DFT results

crystal; system; method; remark; shift of the vacuum level by the adsorbate (relative to the adsorbate-free surface) [eV]
amorphous HfO2 with 6.7 F atoms/nm²; intact adsorbed BCl3, coverage 0.84 × 10¹⁴ cm⁻²; r2SCAN on r2SCAN+rVV10 geometries; "one small patch, and a learned potential made the glass; the surface is metastable, as it has a lower form"; 0.44
hydroxylated (-111) face of monoclinic-phase ZrO2 bearing 4.5 bridging OH groups per square nanometer; intact adsorbed WF6, coverage 0.75 × 10¹⁴ cm⁻²; r2SCAN on r2SCAN+rVV10 geometries; a bond of the surface opens; 0.91